Simulation summary

Task: estimate the rev-vdW-DF2 result for the reaction Al(N(CH3)2)(dmap)* → Al(N(CH3)2)* + dmap* on Al-terminated Ni2Al3(10-11) (dmap: 1-dimethylamino-2-propoxide).
Answer: Al-O distance in the transition state (breaking bond) 2.69 Å, magnitude of the transition state's imaginary frequency (rigid slab) 72 cm-1, net Bader charge on the adsorbate in the transition state -1.35 e and zero-point correction to the forward barrier -0.04 eV

Task: estimate the rev-vdW-DF2 result for the reaction Al(acac)Cl* → AlCl* + acac* on Al-terminated NiAl(100) (acac: acetylacetonate) (remark: the saddle has no imaginary mode on a rigid slab).
Answer: Al-O distance in the transition state (breaking bond) 2.73 Å, net Bader charge on the adsorbate in the transition state -2.84 e and zero-point correction to the forward barrier 0.00 eV